Computed values

transition-state theory on rev-vdW-DF2//r2SCAN+rVV10 run on clean TiN (100) facet, reaction MoOCl4 → MoOCl3* + Cl* at a full inhibitor layer of butanethiol (bound by BuSH → C4H9S* + ½ H2; 5.6 per nm²), less one molecule per cell,, 1.78 nm² cell, gas at 10 Pa (remark: not checked against measurements; from a constrained structure, not a true saddle; the adsorbed precursor is ionized, so this holds only at about one per cell; the inhibitors move aside, over an unknown barrier; the reference layer relaxed to a lower form; the top may be a constrained point on the way into the layer; with estimated vibrations) finished: Ea(from adsorbed state, 400 °C) in the Arrhenius rate law = 0.33 eV, common logarithm of the forward reaction rate coefficient (per second, from the adsorbed state) at 400 °C = 9.7, log₁₀ of the forward reaction rate per surface site (s⁻¹) at 400 °C, back reaction ignored = 3.0
transition-state theory on optB88-vdW//r2SCAN+rVV10 run on OH/NH-covered β-Si3N4(0001), with 6.0 OH nm⁻² and 6.0 NH nm⁻², reaction Ru(dmbd)(CO)3 → Ru(dmbd)(CO)2* + CO (Ru(dmbd)(CO)3 = tricarbonyl(2,3-dimethylbutadiene)ruthenium), 1.50 nm² cell, gas at 10 Pa (remark: r2SCAN+rVV10 missed its lab check on sticking probabilities; the slab has a lower form; with estimated vibrations) finished: Ea(from adsorbed state, 250 °C) in the Arrhenius rate law = 1.46 eV, common logarithm of the forward reaction rate coefficient (per second, from the adsorbed state) at 250 °C = -0.6, log10 of the rate constant of the reverse reaction in s⁻¹ at 250 °C = 11.0, log10 of the reaction probability per surface collision at 250 °C = -12.4
transition-state theory on r2SCAN+rVV10 run on methylated amorphous SiO2 (a model of SiOCH), with 2.8 Si-CH3 and 1.4 OH per nm², reaction O-H* + BCl3 → O-BCl2* + HCl, 1.45 nm² cell, gas at 10 Pa (remark: this method missed its lab check on sticking probabilities; one patch of a glass that a learned potential made; the slab may have a lower form) finished: Ea(from adsorbed state, 250 °C) in the Arrhenius rate law = 0.47 eV, log10 A (s⁻¹), reaction from the adsorbed state, 250 °C = 13.0, common logarithm of the forward reaction rate coefficient (per second, from the adsorbed state) at 250 °C = 8.5, log10 of the rate constant of the reverse reaction in s⁻¹ at 250 °C = 2.8, log10 of the reaction probability per surface collision at 250 °C = -5.1
transition-state theory on optB88-vdW//r2SCAN+rVV10 run on Mo (110), bare, reaction C7H5O* + H2 → benzaldehyde + H* at a full inhibitor layer of benzaldehyde (bound by benzaldehyde → C7H5O* + ½ H2; 2.0 per nm²), 1.54 nm² cell, gas at 10 Pa (remark: r2SCAN+rVV10 missed its lab check on layers' densities and losses; a barrierless path may exist; the saddle covers only part of the step; the saddle may be that of another motion; the top comes before the co-reactant splits) finished: Ea(from adsorbed state, 250 °C) in the Arrhenius rate law = 0.17 eV, common logarithm of the forward reaction rate coefficient (per second, from the adsorbed state) at 250 °C = 12.6, log10 of the rate constant of the reverse reaction in s⁻¹ at 250 °C = 6.9, log10 of the reaction probability per surface collision at 250 °C = -21.5
transition-state theory on rev-vdW-DF2//r2SCAN+rVV10 run on Ru (0001), bare, reaction PhPO3H2 → C6H6O3P* + H* (by O-H scission; PhPO3H2 = phenylphosphonic acid), 1.01 nm² cell, gas at 10 Pa (remark: this method missed its lab check on sticking probabilities) finished: Ea(from adsorbed state, 250 °C) in the Arrhenius rate law = 0.10 eV, common logarithm of the forward reaction rate coefficient (per second, from the adsorbed state) at 250 °C = 11.7, log10 of the rate constant of the reverse reaction in s⁻¹ at 250 °C = 0.9, log10 of the reaction probability per surface collision at 250 °C = 0.0
transition-state theory on ωB97M-V//r2SCAN+rVV10 run on amorphous WO3 slab with a surface OH density of 4.1 per nm², modeling the native oxide on tungsten, reaction OH* + Hacac → acac* + H2O (Hacac = acetylacetone (enol)), 1.46 nm² cell, gas at 10 Pa (remark: r2SCAN+rVV10 missed its lab check on sticking probabilities; one patch of a glass that a learned potential made; with estimated vibrations) finished: Ea(from adsorbed state, 250 °C) in the Arrhenius rate law = 1.42 eV, common logarithm of the forward reaction rate coefficient (per second, from the adsorbed state) at 250 °C = -0.7, log10 of the reaction probability per surface collision at 250 °C = -10.2
transition-state theory on rev-vdW-DF2//r2SCAN+rVV10 run on Cu (111), bare, reaction RuO4 → RuO3* + O* at a full inhibitor layer of ethanol (bound by EtOH → C2H5O* + ½ H2; 4.7 per nm²), 1.48 nm² cell, gas at 10 Pa (remark: not checked against measurements; from a constrained structure, not a true saddle; the inhibitors move aside, over an unknown barrier; with estimated vibrations) finished: Ea(from adsorbed state, 250 °C) in the Arrhenius rate law = 0.17 eV, common logarithm of the forward reaction rate coefficient (per second, from the adsorbed state) at 250 °C = 11.5, log₁₀ of the forward reaction rate per surface site (s⁻¹) at 250 °C, back reaction ignored = 4.3
transition-state theory on rev-vdW-DF2//r2SCAN+rVV10 run on bare W(110), reaction Ru(EtCp)2 → C14H17Ru* + H* (by C-H scission; Ru(EtCp)2 = bis(ethylcyclopentadienyl)ruthenium) at a full inhibitor layer of butanal (bound by butanal → C4H7O* + ½ H2; 4.0 per nm²), 1.48 nm² cell, gas at 10 Pa (remark: not checked against measurements; with estimated vibrations) finished: Ea(from adsorbed state, 250 °C) in the Arrhenius rate law = 1.89 eV, common logarithm of the forward reaction rate coefficient (per second, from the adsorbed state) at 250 °C = -5.6, log10 of the rate constant of the reverse reaction in s⁻¹ at 250 °C = 6.6, log10 of the reaction probability per surface collision at 250 °C = -19.4
transition-state theory on rev-vdW-DF2//r2SCAN+rVV10 run on amorphous HfO2 with 6.7×10¹⁴ OH/cm², reaction O-H* + SiMe3(NMe2) → O-SiMe3* + HNMe2 (SiMe3(NMe2) = (dimethylamino)trimethylsilane), 1.19 nm² cell, gas at 10 Pa (remark: this method missed its lab check on sticking probabilities; one patch of a glass that a learned potential made) finished: Ea(from adsorbed state, 250 °C) in the Arrhenius rate law = 0.61 eV, common logarithm of the forward reaction rate coefficient (per second, from the adsorbed state) at 250 °C = 6.0, log10 of the rate constant of the reverse reaction in s⁻¹ at 250 °C = 3.5, log10 of the reaction probability per surface collision at 250 °C = -6.1
transition-state theory on optB88-vdW//r2SCAN+rVV10 run on Cu2O(100) with 5.6 bridging OH per nm² (a model of copper's native oxide), reaction C4H12NOSi* + H2O → C4H13NOSi + OH* at a full inhibitor layer of bis(dimethylamino)dimethylsilane (bound by SiMe2(NMe2)2 + H* → SiC4H12N* + C2H7N; 1.4 per nm²), 1.43 nm² cell, gas at 10 Pa (remark: r2SCAN+rVV10 missed its lab check on layers' densities and losses; the saddle may be that of another motion) finished: Ea(from adsorbed state, 250 °C) in the Arrhenius rate law = 1.41 eV, common logarithm of the forward reaction rate coefficient (per second, from the adsorbed state) at 250 °C = -0.2, log10 of the rate constant of the reverse reaction in s⁻¹ at 250 °C = 12.4, log10 of the reaction probability per surface collision at 250 °C = -11.7
transition-state theory on optB88-vdW//r2SCAN+rVV10 run on amorphous Al2O3 with 7.2×10¹⁴ OH/cm², reaction O-H* + MoO2Cl2 → O-MoO2Cl* + HCl at a full inhibitor layer of CF3COOH (bound by CF3COOH + OH* → C2O2F3* + H2O; 3.6 per nm²), less one molecule per cell,, 1.11 nm² cell, gas at 10 Pa (remark: not checked against measurements; one patch of a glass that a learned potential made; the slab has a lower form; with estimated vibrations) finished: Ea(from adsorbed state, 400 °C) in the Arrhenius rate law = 0.89 eV, common logarithm of the forward reaction rate coefficient (per second, from the adsorbed state) at 400 °C = 6.6, log10 of the rate constant of the reverse reaction in s⁻¹ at 400 °C = 10.0, decadic logarithm of the rate constant for release of the gaseous product from the surface in s⁻¹ at 400 °C = 13.1, log10 of the reaction probability per surface collision at 400 °C = -3.3
transition-state theory on ωB97M-V//r2SCAN+rVV10 run on amorphous Ta2O5 with 4.7 OH per nm², reaction O-H* + HfCl4 → O-HfCl3* + HCl at a full inhibitor layer of acetylacetone (enol) (bound by Hacac + OH* → C5H7O2* + H2O; 3.1 per nm²), less one molecule per cell,, 1.27 nm² cell, gas at 10 Pa (remark: not checked against measurements; from a constrained structure, not a true saddle; one patch of a glass that a learned potential made; the slab has a lower form; with estimated vibrations) finished: Ea(from adsorbed state, 250 °C) in the Arrhenius rate law = 0.95 eV, common logarithm of the forward reaction rate coefficient (per second, from the adsorbed state) at 250 °C = 3.9, log10 of the rate constant of the reverse reaction in s⁻¹ at 250 °C = 11.5, log10 of the reaction probability per surface collision at 250 °C = 0.0